Calculated properties

AlFe$_2$La$_2$SiC (No. 8) by r2SCAN+rVV10 => average DOS within approximately ±0.4 eV of the Fermi level 0.462 states/eV per atom, alloy formation enthalpy from the C2/m parent compounds La$_2$Fe$_2$Al$_2$C and La$_2$Fe$_2$Si$_2$C -11.63 meV/atom
GaLaSe$_2$ (No. 4), (001)-plane biaxial strain: +3% by MACE-MPA-0 (machine-learned potential) => atomic volume 27 A^3/atom
Mo$_3$ZrCN$_3$ (No. 38) by rSCAN => average DOS within approximately ±0.2 eV of the Fermi level 0.504 states/eV per atom
Ag2GaBTe2Se2 (C2) by r2SCAN (remark: doubtful) => direction-averaged optical dielectric constant 9.034, isotropically averaged refractive index n(λ → ∞) 3.006
TiNbSe4 (P-3m1) by rVV10 => atomic volume 23 A^3/atom
Hg$_3$MgS$_2$SeTe (No. 8) by HSE06 => m$_e$* 0.07 m0
SnPd$_2$Au$_2$Sb (No. 160) by r2SCAN => ρ 11.17 g/cm^3, average nearest-neighbor distance 2.725 Å, unit-cell edge length a 4.085 Å, c-axis length 26.15 Å, average Pd-site bond length (10 nearest neighbors) 3.070 Å
Co$_4$Mn$_3$Si (No. 139) by r2SCAN (remark: without LO-TO splitting) => highest Γ-point phonon frequency 353 cm⁻¹